Calculated properties

Compound; Symmetry; Case; Method; Remark; Equilibrium activation energy for diffusion by the Si vacancy mechanism, relative to its most stable site (Ta-rich limit) [eV]; Q (V_Si mechanism, equilibrium, Si-rich, from the most stable site) [eV]
TaSi2; P6222; dissolved Co, rich limits set by the pure elements or spontaneous vacancies, ignoring other compounds; DFT (r2SCAN); this method missed its lab check; 2.07; 2.80